interstitial O near the a-Al2O3/a-InGaZnO4 interface, site 3.0 Å into a-InGaZnO4 as measured from interface 2, bonding partners 1 In + 1 O + 1 Zn and 1 Al + 2 In + 1 Zn in charge states 0 and -2, respectively; HSE06 (remark: one site in one model; shallow levels aren't counted; includes a wider rearrangement of the stack; its depth differs with its charge); energetically favored charge state with the Fermi level at the top of the valence band of amorphous InGaZnO4 0.00 e; stable charge q with the Fermi energy at the amorphous InGaZnO4 conduction-band edge -2 e
N on O's site near the interface of amorphous SiO2 on amorphous InGaZnO4, 3.0 Å into the amorphous InGaZnO4 from interface 1, at a site bonded to 1 Ga + 1 In + 2 Zn; TASK (remark: one site in one model; shallow levels aren't counted; includes a wider rearrangement of the stack; a more oxidized form may be more stable); energetically favored charge state with the Fermi level at the top of the valence band of amorphous InGaZnO4 5 e; stable charge q with the Fermi energy at the amorphous InGaZnO4 conduction-band edge -1 e